Calculations on monoclinic Sc5GaN6 (C2/m) with r2SCAN yield a theoretical VBM–CBM gap of 0.71 eV.

Calculations on tetragonal SrCdSbF(100) (P4/nmm) (8.9 Å slab) with HSE06@PBE yield a theoretical VBM–CBM gap of 1.04 eV.

With HSE06, we obtain for cubic diamond (carbon) a theoretical VBM–CBM gap of 5.28 eV. When C (Fd-3m) is measured, the band gap is 5.5 eV (diamond, 298 K).

With HSE06, we obtain for orthorhombic ordered Al0.25Ga0.75P0.5As0.5 (Fmm2) a theoretical VBM–CBM gap of 1.99 eV.